First-principles data

According to DFT (PBE), SnPdTi (No. 216) (on the lattice of HfPdSn) has a computed minimum direct band gap of 1.099 eV.

According to DFT (PBEsol), WBi$_{2}$O$_{6}$ (No. 64) has a computed minimum direct band gap of 0.864 eV.